Calculated properties

## second TS in the aqueous Ge-O bond-breaking reaction between HCl and the Ge(OGeH$_{3}$)$_{2}$(OH)-OGeH$_{3}$ cluster model of GeO$_{2}$, 3 further explicit waters, etchant at 1 mol/L, its parts already together, associative path; at this point: Ge-O breaks
B3LYP-D4/C-PCM results
Ge–O distance to the leaving group: 2.560 Å
imaginary-mode frequency ν$_{i}$ (magnitude): 82 cm^-1

## third transition structure of acid hydrolysis by H$_{3}$O⁺ of the Ge-O bond of Ge(OGeH$_{3}$)$_{2}$(OH)-OGeH$_{3}$ (GeO$_{2}$ cluster model) in water, 3 further explicit waters, etchant at 1 mol/L, associative path; at this point: Ge-O breaks
B3LYP-D4/C-PCM results
Ge–O distance to the leaving group: 2.438 Å
imaginary-mode frequency ν$_{i}$ (magnitude): 62 cm^-1